First-principles data

Q: What does DFT-r2SCAN give for TaH in Cccm?
A: The D(EF) is 0.21 per eV per atom.

Q: What does r2SCAN+rVV10 give for La2Ir in P-3m1?
A: The D(EF) is 0.80 per eV per atom.

Q: What does DFT-r2SCAN give for intermetallic GdPdIn in P-62m, #189?
A: The D(EF) is 0.54 per eV per atom.

Task: estimate the DFT-r2SCAN result for Pr2Cu2Cd in C2/m.
Answer: D(EF) 0.80 per eV per atom

Q: What does r2SCAN+rVV10 give for intermetallic CeAuBi2 in P4/nmm, #129?
A: The D(EF) is 0.46 per eV per atom.

Task: estimate the DFT-r2SCAN result for Sr2NiAgN in P4/mmm.
Answer: D(EF) 0.47 per eV per atom

Task: estimate the DFT-r2SCAN result for CaCoAgP in P4/nmm.
Answer: D(EF) 0.51 per eV per atom

Task: estimate the r2SCAN+rVV10 result for intermetallic In7Bi5 in Cm, #8.
Answer: D(EF) 0.44 per eV per atom

Task: estimate the DFT-r2SCAN result for the hafnium titanium bismuth phosphide HfTiBiP in P-3m1, #164.
Answer: D(EF) 0.29 per eV per atom

Task: estimate the DFT-r2SCAN result for intermetallic La2YNi2 in Cmmm, #65.
Answer: D(EF) 0.66 per eV per atom

Q: What does DFT-r2SCAN give for the lanthanum cobalt iridium silicide La2CoIr3Si4 in P-4m2, #115?
A: The D(EF) is 0.37 per eV per atom.

Q: What does r2SCAN+rVV10 give for Ag2SbCl8 in C2/m?
A: The D(EF) is 0.15 per eV per atom.

Task: estimate the DFT-r2SCAN result for intermetallic Tb2Au2In in P4/mbm, #127.
Answer: D(EF) 0.64 per eV per atom

Task: estimate the DFT-r2SCAN result for Cu4Te5Se in Pmmn.
Answer: D(EF) 0.58 per eV per atom

Q: What does DFT-r2SCAN give for intermetallic La2Ga4Al3 in Cmce, #64?
A: The D(EF) is 0.37 per eV per atom.

Q: What does DFT-r2SCAN give for intermetallic CaAu8In3 in R3m, #160?
A: The D(EF) is 0.50 per eV per atom.

Q: What does DFT-r2SCAN give for intermetallic Mg4Rh5In in P4/mmm, #123?
A: The D(EF) is 0.41 per eV per atom.

Task: estimate the DFT-r2SCAN result for intermetallic AgGa4Sn in C2/m, #12.
Answer: D(EF) 0.35 per eV per atom

Q: What does DFT-r2SCAN give for HfZr3Co2 in Fmm2?
A: The D(EF) is 0.79 per eV per atom.

Task: estimate the DFT-r2SCAN result for intermetallic Zr3WMn8 in P1, #1.
Answer: D(EF) 0.86 per eV per atom

Q: What does DFT-r2SCAN give for intermetallic HfMnAl in Amm2, #38?
A: The D(EF) is 0.61 per eV per atom.

Task: estimate the r2SCAN+rVV10 result for the strontium tin nitride Sr3SnN in Pm-3m, #221.
Answer: D(EF) 0.76 per eV per atom

Q: What does DFT-r2SCAN give for intermetallic Ti3V3Sn2 in R32, #155?
A: The D(EF) is 0.86 per eV per atom.

Task: estimate the DFT-r2SCAN result for the gold tantalum sulfide AuTaS2 in P-6m2, #187.
Answer: D(EF) 0.091 per eV per atom